First-principles data

| formula | case | method | remark | result |
|---|---|---|---|---|
| the reaction CH4* → CH3* + H* on Mo(321) | - | RPBE//rev-vdW-DF2 | the reactant is unbound in this method, so this means little | activation barrier from the adsorbed reactant 0.67 eV |
| reaction Ir(chd)* → Ir(cyclo[CH2CHCHCHCHCH])* + H* on Ir(111) | chd: 1,3-cyclohexadiene | RPBE//rev-vdW-DF2 | - | activation barrier from the adsorbed reactant 0.87 eV |
| the reaction CHCHCHCO* → CCHCHCO* + H* on Ru(0001) | - | rev-vdW-DF2 | this method missed its lab check | activation barrier from the adsorbed reactant 0.26 eV |
| H-transfer step from adsorbed CH2CNHCH to the Co(0001) surface, CH2CNHCH* → CH2CNHC* + H* | - | r²SCAN+rVV10//rev-vdW-DF2 | the same calculation in rev-vdW-DF2 missed its lab check | activation barrier from the adsorbed reactant 0.81 eV |
| the reaction CH2C* → CH2* + C* on N/Ti-terminated TiN(100) | - | rev-vdW-DF2 | this method missed its lab check; the surface itself rearranges; only an estimate, as no saddle converged; the top lies below the separated reactants or products | activation barrier from the adsorbed reactant 1.62 eV |
| dissociation of adsorbed cyclo[CH(CH2CH3)CH2CH2CH2CH2] into cyclo[C(CH2CH3)CH2CH2CH2CH2]* and H* on Al/Ni-terminated NiAl(110) | - | r²SCAN+rVV10//rev-vdW-DF2 | the same calculation in rev-vdW-DF2 missed its lab check; the barrier may be too low, as DFT didn't follow the whole path | activation barrier from the adsorbed reactant 1.44 eV; energy of the transition state relative to the gas-phase reactant 0.86 eV |
| the reaction CH3CH2CH2CH3* → CH3CH2CH2CH2* + H* on Rh(211) | - | r²SCAN+rVV10//rev-vdW-DF2 | the same calculation in rev-vdW-DF2 missed its lab check; the slab's lower magnetic state isn't used | activation barrier from the adsorbed reactant 0.46 eV; energy of the transition state relative to the gas-phase reactant -0.37 eV |
| reaction Co(cyclo[CCHCHCHCH])(Cp)* → Co(Cp)* + cyclo[CCHCHCHCH]* on Al/Co-terminated CoAl(110) | - | rev-vdW-DF2 | this method missed its lab check; the program warned about an electronic state | activation barrier from the adsorbed reactant 0.90 eV |